Calculated properties

We ran r2SCAN+rVV10 on RuCp2 adsorbed on amorphous HfO2 with 6.7 F per nm² (coverage 0.84 per nm², intact) (remark: one small patch, and a learned potential made the glass; the surface is metastable, as it has a lower form) and found that its deformation energy of the surface is 0.26 eV, its molecular deformation energy on adsorption is 0.16 eV, its interaction energy between the deformed adsorbate and the deformed surface is -1.52 eV and its E_ads,nl (nonlocal dispersion part of the adsorption energy) is -0.69 eV.
We ran r2SCAN+rVV10 on CoCp(CO)2 adsorbed on amorphous Al2O3 with 7.2 F per nm² (coverage 0.90 per nm², intact) (remark: one small patch, and a learned potential made the glass; the surface is metastable, as it has a lower form; a bond of the surface opens) and found that its deformation energy of the surface is 0.45 eV, its molecular deformation energy on adsorption is 0.09 eV, its interaction energy between the deformed adsorbate and the deformed surface is -1.83 eV and its E_ads,nl (nonlocal dispersion part of the adsorption energy) is -0.42 eV.
When CH3 on Si(100)-(2×1) bearing an OH–H pair on every dimer in the same-side (non-alternating) arrangement along the row (adsorbed as the whole molecule, 0.85 per square nanometre) is calculated with r2SCAN+rVV10 (remark: a self-trapped state could be lower; the gap nearly closes, so it's sensitive to the cell and method; at best metastable, as a reacted form is lower in r2SCAN+rVV10; a bond of the surface opens), the deformation energy of the surface is 1.91 eV, the molecular deformation energy on adsorption is 0.37 eV, the interaction energy between the deformed adsorbate and the deformed surface is -3.38 eV, the E_ads,nl (nonlocal dispersion part of the adsorption energy) is -0.16 eV, the zero-point energy change upon adsorption (ΔZPE) is 0.17 eV and the largest harmonic wavenumber of the adsorbed species is 3095 cm^-1.
We ran r2SCAN+rVV10 on BuPO3H2 adsorbed on amorphous SiO2 with 4.1 Si-CH3 per nm² (adsorbed as the whole molecule, 0.69 per square nanometre) (remark: one small patch, and a learned potential made the glass) and found that its deformation energy of the surface is 0.13 eV, its molecular deformation energy on adsorption is 0.04 eV, its interaction energy between the deformed adsorbate and the deformed surface is -1.13 eV and its E_ads,nl (nonlocal dispersion part of the adsorption energy) is -0.47 eV.
We ran r2SCAN+rVV10 on RuO4 adsorbed on Si0.5Ge0.5(100)-(2×1), with one H on each dimer atom (coverage 0.82 per nm², intact) (remark: the gap nearly closes, so it's sensitive to the cell and method; one random arrangement of the alloy; at best metastable, as a reacted form is lower in r2SCAN+rVV10; a bond of the surface opens) and found that its deformation energy of the surface is 2.20 eV, its molecular deformation energy on adsorption is 3.24 eV, its interaction energy between the deformed adsorbate and the deformed surface is -8.71 eV, its E_ads,nl (nonlocal dispersion part of the adsorption energy) is -0.27 eV, its zero-point energy change upon adsorption (ΔZPE) is 0.02 eV and its largest harmonic wavenumber of the adsorbed species is 969 cm^-1.
We ran r2SCAN+rVV10 on adsorbed CH4 on β-Ga2O3(010) after fluorination to 2.9 terminal plus 8.7 bridging F per nm² (adsorbed as the whole molecule, 0.73 per square nanometre) (remark: the surface is metastable, as it has a lower form) and found that its deformation energy of the surface is 0.05 eV, its molecular deformation energy on adsorption is 0.02 eV, its interaction energy between the deformed adsorbate and the deformed surface is -0.35 eV, its E_ads,nl (nonlocal dispersion part of the adsorption energy) is -0.15 eV, its zero-point energy change upon adsorption (ΔZPE) is 0.04 eV and its largest harmonic wavenumber of the adsorbed species is 3168 cm^-1.
When 1,2,4-triazole adsorbed on TiN(111), with a full layer of O in the places of the next N, and H on one O in three (adsorbed as the whole molecule, 1.08 per square nanometre) is calculated with r2SCAN+rVV10 (remark: an idealized termination), the deformation energy of the surface is 0.14 eV, the molecular deformation energy on adsorption is 0.05 eV, the interaction energy between the deformed adsorbate and the deformed surface is -1.12 eV and the E_ads,nl (nonlocal dispersion part of the adsorption energy) is -0.22 eV.
We ran r2SCAN+rVV10 on WCl5 on the bare molybdenum (110) surface (adsorbed as the whole molecule, 0.89 per square nanometre) (remark: at best metastable, as a reacted form is lower in r2SCAN+rVV10) and found that its deformation energy of the surface is 0.29 eV, its molecular deformation energy on adsorption is 2.93 eV, its interaction energy between the deformed adsorbate and the deformed surface is -9.27 eV, its E_ads,nl (nonlocal dispersion part of the adsorption energy) is -0.88 eV, its zero-point energy change upon adsorption (ΔZPE) is 0.01 eV and its largest harmonic wavenumber of the adsorbed species is 318 cm^-1.
When BuPO3H2 adsorbed on bare Ru(0001) (coverage 0.63 per nm², intact) is calculated with r2SCAN+rVV10, the deformation energy of the surface is 0.05 eV, the molecular deformation energy on adsorption is 0.17 eV, the interaction energy between the deformed adsorbate and the deformed surface is -2.03 eV and the E_ads,nl (nonlocal dispersion part of the adsorption energy) is -0.70 eV.
We ran r2SCAN+rVV10 on SiMe4 adsorbed on a free monolayer of MoS2, with one top S in 16 missing (coverage 0.72 per nm², intact) and found that its deformation energy of the surface is 0.00 eV, its molecular deformation energy on adsorption is 0.00 eV, its interaction energy between the deformed adsorbate and the deformed surface is -0.40 eV and its E_ads,nl (nonlocal dispersion part of the adsorption energy) is -0.31 eV.
We ran r2SCAN+rVV10 on RuCpEt(CO)2 adsorbed on β-Si3N4(0001) with 6.0 F and 6.0 NH per nm² (adsorbed as the whole molecule, 0.67 per square nanometre) and found that its deformation energy of the surface is 0.02 eV, its molecular deformation energy on adsorption is 0.03 eV, its interaction energy between the deformed adsorbate and the deformed surface is -0.76 eV and its E_ads,nl (nonlocal dispersion part of the adsorption energy) is -0.46 eV.
We ran r2SCAN+rVV10 on SiF4 adsorbed on bare NiSi(010), in the setting Pnma, whose b is the shortest axis (coverage 0.89 per nm², intact) (remark: the thin slab distorts; the surface is metastable, as it has a lower form; at best metastable, as a reacted form is lower in r2SCAN+rVV10) and found that its deformation energy of the surface is 0.00 eV, its molecular deformation energy on adsorption is 0.00 eV, its interaction energy between the deformed adsorbate and the deformed surface is -0.28 eV, its E_ads,nl (nonlocal dispersion part of the adsorption energy) is -0.18 eV, its zero-point energy change upon adsorption (ΔZPE) is 0.01 eV and its largest harmonic wavenumber of the adsorbed species is 1021 cm^-1.